Computed values

Crystal & System & Theory & Remark & ΔE_a,app (covered − clean), with gas-phase reference states [eV] \\
\hline
surface step Al(CH₃)₂Cl(ads) → Al(CH₃)Cl(ads) + CH₃(ads) on Al/Sc-terminated Al₃Sc(111) with a preadsorbed acac coverage of 2.5 nm⁻² & 2.03 nm² cell, acac: acetylacetonate & rev-vdW-DF2 & this method missed its lab check on clean surfaces' barriers; the barrier may be too high, as the path starts above the reactants' lowest state; it binds differently on the clean surface; the clean surface's cell may differ in width & 0.80 \\